Simulation summary

With optB88-vdW, we obtain for orthorhombic ordered SnS0.75Te0.25 (space group Amm2) a volume of 27.3 Å3/atom.
Calculations on HfRhPb (space group Pnma) with DFT-r2SCAN yield an E_f of -0.37 eV atom⁻¹.
With DFT-PBEsol, we obtain for orthorhombic Co4HfSc3 (space group Pmmm) a near-Fermi-level density of states (DOS, window half-width ≈ 0.2 eV) of 0.520 states/eV per atom, a near-EF spin polarization of 32.67 % and a largest atomic spin magnetic moment of 0.487 μ_B.
Calculations on monoclinic In3Pd4Co (space group P2/m) ((001) biaxial strain, ε = -0.8%) with DFT-r2SCAN yield a volume of 16.4 Å3/atom.
With v2-sregTM, we obtain for trigonal Zn2Ag2Sr3Sb4 (space group P-3m1) ([1-100], [0001] shear strain component = +6.75%) a near-Fermi-level density of states (DOS, window half-width ≈ 0.4 eV) of 0.098 states/eV per atom.
Calculations on rhombohedral Mo2VTiO6 (space group R3) with DFT-r2SCAN yield a volume of 10.5 Å3/atom.
Calculations on rhombohedral Al5Ga3PAs7 (space group R3m) with DFT-r2SCAN (remark: doubtful) yield a conduction-band effective mass of 0.12 m_e.
Calculations on NaScAs2O7 (space group C2) (+1% biaxial strain in the (001) plane) with PET-OMAD-S (machine-learned potential) yield a strain energy per atom of 1.054 meV per atom and a direction-averaged in-plane stress σip (positive for tension) of 1.201 GPa.
With DFT-r2SCAN, we obtain for orthorhombic FeCu5 (space group Cmmm) an E_f of 0.11 eV atom⁻¹.
Calculations on CdHgSSe (space group Ima2) (+3% biaxial strain in the (001) plane) with DFT-PBEsol yield a computed electronic band gap of 0.00 eV.
With HSE12s, we obtain for orthorhombic Ru7Ti2 (space group Fmmm) (+1.5% axial strain along [001] at fixed cross-section) a near-Fermi-level density of states (DOS, window half-width ≈ 0.2 eV) of 0.803 states/eV per atom, a strain energy per atom of 3.684 meV per atom and an applied uniaxial stress (σ > 0 for tension) of 5.375 GPa.
Calculations on rhombohedral PdNiBe2O6 (space group R3) with DFT-HSE06 yield a computed smallest direct gap of 2.884 eV.